Simulation summary

Q: What does r2SCAN ΔSCF on r2SCAN+rVV10 geometries give for an N atom (bonded to 2 C and Zr, and to Hf of the surface; one of 2 alike) of intact adsorbed Zr(NMe2)4 on clean monoclinic HfO2(-111) slab (surface coverage 0.76 nm⁻²) (remark: its lab check passed, but had no case like this)?
A: The EB(N 1s) (adsorbate-free surface E_vac = 0, calibrated to one experimental line) is 402.82 eV.